1. Cr interstitial in a-Si3N4, defect charge 0, ensemble average over cells: r2SCAN (remark: a learned potential made the glass; the guest binds to a flaw of the glass in some cells) Bader charge of Cr (at the start of migration) 1.31 e, net spin moment (at the start of migration) 4 μB, distance from Cr to its nearest atom (at the start of migration) 1.99 Å, strain energy of the glass (at the start of migration) 4.49 eV
2. silylated SiO2 (α-cristobalite, (101) face) with 2.4 –OSi(CH₃)₃ and 2.4 residual OH per nm², Hf atom (in a molecule with no bond to the surface; bonded to 4 N) of intact adsorbed Hf(NEt2)4, 0.61 nm⁻² coverage: r2SCAN+rVV10 (remark: one of several forms of this termination) shortest bond length Hf-N 2.04 Å, longest bond length Hf-N 2.05 Å, height above the adsorbate-free surface's top heavy atom 2.4 Å
3. amorphous phase of InGaZnO4 (3 K/ps quench), O atom (bonded to 1 In and 3 Zn; 3.73 Å from the defect) at interstitial H (charge +1; as a hydroxyl; nearest metals Ga at 2.2 Å, Zn at 2.4 Å, Zn at 2.4 Å, Zn at 2.5 Å and In at 2.7 Å): HSE06 on r2SCAN geometries (remark: such values missed their lab check; a learned potential made the glass) quadrupole coupling C_Q of ¹⁷O 2.49 MHz
4. gaseous TeMe(SMe), name: (methanethiolato)(methyl)tellurium: G0W0@ωB97X-D3(BJ)//ωB97X-D3(BJ) (remark: not checked against measurements) binding energy of occupied level 8 (counted from the highest, with levels of like energy grouped) 17.9 eV, binding energy of occupied level 9 (counted from the highest, with levels of like energy grouped) 20.9 eV, binding energy of occupied level 10 (counted from the highest, with levels of like energy grouped) 23.0 eV, binding energy of occupied level 11 (counted from the highest, with levels of like energy grouped) 24.3 eV
5. gallium antimonide (GaSb), substitutional S on the Sb site, BTE-RTA, T = 300 K, q = +1, n_def = 1e20 cm⁻³, carrier-phonon scattering not included: r2SCAN + T-matrix and Boltzmann transport (remark: this method missed its lab check on dopants that give free carriers; the defect's scattering is probably a little low) phonon frequency (below which 50% of the heat is carried) 1.1 THz, phonon mean free path (below which 50% of the heat is carried) 560 nm
6. amorphous In-Zn-O with In:Zn = 2:1, O atom (of a hydroxyl; neighbours In at 2.19 Å (which has 6 O), In at 2.23 Å (5 O), In at 2.23 Å (5 O); H at 0.986 Å; 0.99 Å from the defect) at interstitial H (charge +1; as a hydroxyl; nearest metals Zn at 2.3 Å, In at 2.6 Å, In at 2.7 Å, In at 2.7 Å and In at 2.8 Å): r2SCAN (remark: not checked against measurements; a learned potential made the glass; the structure isn't a minimum in HSE06; without the cell's charged background, about 0.2 eV higher per unit of positive charge; with the core hole its sign may differ) initial-state O 1s binding-energy shift (relative to its element's mean in the defect-free film) 0.58 eV, initial-state O 1s binding-energy shift (relative to the same atom without the defect) 0.97 eV
7. vacancy-compensated La-doped Pca2₁ HfO2 (La on 6.25% of cation sites, vacancies on 1.56% of O sites) with the dopants filling adjacent cation planes normal to b in turn, fully relaxed Hf30La2O63 supercell, single-domain, x_1 along the long axis and x_3 along P, with P referenced to fluorite: r2SCAN (remark: not checked against measurements) piezoelectric constant d33 -2.2 pm/V, piezoelectric constant d31 -5.5 pm/V, piezoelectric constant d32 -1.5 pm/V, piezoelectric constant d15 -6.2 pm/V, piezoelectric constant d24 5.8 pm/V, piezoelectric constant d33,f of a clamped film (along c) -4.11 pm/V
8. otherwise H-covered 3C-SiC(001)-2×1, band of the bend of SiH bonded to two C and Si (the lower in wavenumber of 2 such; one mode per cell) beside the reacting site before the step C2H2(g) → C2H2* (at the two atoms of one dimer (bare Si and bare Si)), 1.5 nm² cell: PBEsol (remark: not checked against measurements; less sure, as it couples to atoms that were held; rough, from few k-points) infrared intensity (per cell, summed over both in-plane directions) 330 km/mol
9. BCl3 on the (111) face of fluorinated bixbyite In2O3 with 10.1 F/nm², molecular adsorbate, areal density 0.56 nm⁻²: r2SCAN+rVV10 (remark: one of several forms of this termination; a bond of the surface opens) net Bader charge on the adsorbate 0.18 e, vacuum level shift on adsorption 0.07 eV
10. a shorted capacitor of polar (Pca21) Hf0.5Zr0.5O2 (001) between Cr(110) electrodes, 8 cation planes thick, ordered alloy, bcc Cr strained to fit the film, abrupt single-domain model, polarization counted from cubic fluorite, polarized from bottom to top, with one O moved from the film's outermost layer into the electrode at the top interface, one per 79 Å², neutral cell, planes counted from the interface that the polarization points away from: r2SCAN+rVV10 (remark: not checked against measurements; the electrode is strained by up to 5.4%) mean cation Bader charge in cation plane 7 2.67 e, mean cation Bader charge in cation plane 8 2.20 e
11. clean rutile GeO2(110), ordered monolayer of the carboxylic acid C11H5F17O2 (R-COOH → RCOO* + H*, R = 1H,1H,2H,2H-perfluorodecyl, H* on a surface anion), surface density 3.74 molecules per nm², 2 in each cell: rev-vdW-DF2 (remark: sensitive to the slab's thickness) number of gauche bonds in the tails 1 per cell, mean number of bonds to the surface 1.5 per molecule, mean bond length from the molecule's O to the surface's Ge 2.01 Å
12. C2H5 adsorbate on Ru(0001) predosed with 1.3 cod per square nanometre, 1.59 nm² cell, cod: 1,5-cyclooctadiene: rev-vdW-DF2 (remark: this method missed its lab check on clean surfaces; the clean surface's cell may differ in width) change in adsorption energy from the clean surface (positive if weaker) 0.21 eV
13. the reaction Ti(CH3)Cl3* → Ti(CH3)Cl2* + Cl* on Al-terminated Al3Ti(110) precovered with 17.1 Al per nm², 1.4 nm² cell: rev-vdW-DF2 (remark: this method missed its lab check on clean surfaces' barriers; the clean surface was searched harder than the layer; DFT didn't follow the whole path; it binds differently on the clean surface) energy of the transition state less that on the clean surface, both relative to the gas 1.35 eV
14. gallium arsenide (GaAs), Ga on the As site adjacent to substitutional O on the As site, charge 0, spin 1/2, about C1 symmetry, nucleus: O with 3 Ga at 1.98 to 2.03 Å, part of the defect, 3.97 Å from the atom with the most spin: r2SCAN on HSE06 geometries quadrupole coupling eQVzz/h of ¹⁷O 6.15 MHz, net spin on the atom (in its Voronoi cell) -0.001 electrons
15. B2H6 adsorbed on chlorinated m-HfO2(-111) (2.3 nm⁻² terminal Cl, 6.9 nm⁻² bridging Cl), molecular adsorbate, areal density 0.76 nm⁻²: r2SCAN+rVV10 shortest nonbonded distance from adsorbate H to surface Cl 2.90 Å, largest change in B-H bond length on adsorption 0.003 Å
16. Si-C bond rupture in the Si(OH)3-C6H5 model cluster by HF2⁻(aq), representing a pristine or plasma-processed low-k film, 3 extra explicit H2O, [etchant] = 1 M, associative pathway: ωB97M-V/SMD//B3LYP-D4 (remark: this method missed its lab check) electronic energy of the reactant complex relative to the separated reactants -57.9 kJ/mol, electronic energy of the first transition state relative to the separated reactants (Si-F forms) -8.1 kJ/mol, electronic energy of the intermediate relative to the separated reactants (adduct) -33.1 kJ/mol, electronic energy of the second transition state relative to the separated reactants (Si-C breaks and H transfer) 59.9 kJ/mol, electronic energy of the product complex relative to the separated reactants -160.5 kJ/mol
17. hexagonal lanthana (space group P-3m1, #164), substitutional Ge on the La site adjacent to substitutional Si on the La site, charge 0, C1 but nearly Cs symmetry, local vibrational mode: the 2nd highest of 4 found about its light atoms: r2SCAN (remark: its lab check passed, but had no case like this) harmonic wavenumber 821 cm-1, harmonic wavenumber (³⁰Si in place of ²⁸Si at the defect's Si) 808 cm-1
18. *CH3CH → *CH2CH + *H over Ir(100): harmonic transition-state theory on rev-vdW-DF2 (remark: this method missed its lab check on barriers) log10 of the forward rate constant in s⁻¹ (200 °C) 7.7, log10 of the forward rate constant in s⁻¹ (300 °C) 8.6, log10 of the forward rate constant in s⁻¹ (400 °C) 9.2, log10 of the backward rate constant in s⁻¹ (300 °C, per site at unit coverages) 3.0
19. HI* + O* → OH* + I* on Si-terminated HfSi(210) (axes b < c < a): harmonic transition-state theory on rev-vdW-DF2 (remark: this method missed its lab check on barriers) log10 of the forward rate constant in s⁻¹ (200 °C, per site at unit coverages) 9.8, log10 of the forward rate constant in s⁻¹ (300 °C, per site at unit coverages) 10.3, log10 of the forward rate constant in s⁻¹ (400 °C, per site at unit coverages) 10.7, log10 of the backward rate constant in s⁻¹ (300 °C, per site at unit coverages) 5.3
20. ζ-niobium(V) oxide, substitutional Pt on the Nb site, chemical potentials referenced to the elemental phases: HSE06 (remark: a hybrid suits this metal reservoir poorly; not checked against measurements) formation energy with Fermi level in mid gap 9.02 eV, most stable charge with Fermi level in mid gap -1 e, formation energy with Fermi level at valence band top (charge +2) 7.81 eV, formation energy with Fermi level at valence band top (charge +1) 8.69 eV, formation energy with Fermi level at valence band top (charge 0) 9.57 eV, formation energy with Fermi level at valence band top (charge -1) 11.06 eV
21. the aqueous conversion of [Cu(NH3)(H2O)5]³⁺ (octahedral, triplet) to [Cu(NH3)(H2O)5]³⁺ (octahedral, singlet): PBE0-D3(BJ)/SMD//B3LYP-D4 with no outer waters (remark: not checked against measurements) standard Gibbs energy change at 25 °C 55.9 kJ/mol
22. cubic ruthenium aluminide (RuAl) (space group Pm-3m, #221), substitutional La on the Ru site, Δμi ≤ 0 and vacancy E_f ≥ 0 as the only bounds on the rich limits, no limits from other compounds: optB86b-vdW on r2SCAN geometries (remark: not checked against measurements) solution energy (Ru-rich, La from bulk La) 2.76 eV, solution energy (Al-rich, La from bulk La) 1.50 eV
23. ScF3(100) at its fivefold site, ligand transfer F* + BCl3 → Cl* + BFCl2, which hands Cl to a top Sc atom (originally bonded to 5 F; already with 2 Cl in place of as many F), surface area of 1.62 nm² per cell: rev-vdW-DF2//r2SCAN+rVV10 (remark: r2SCAN+rVV10 missed its lab check on barriers; a higher saddle may lie on the way; other bonds change too; the saddle covers only a later part of the step) activation barrier (from the adsorbed state) 0.25 eV, transition-state energy (relative to the separated reactants) -0.74 eV, overall barrier (largest rise from any state to a later one, desorption included) 1.01 eV
24. gaseous Pd(C8H11O2)2 (C8H11O2 has SMILES CC(=O)C1=C([O-])CCCC1), from the crystal with space group Pbca, 4 formula units per primitive cell: rev-vdW-DF2 lowest harmonic wavenumber 20 cm-1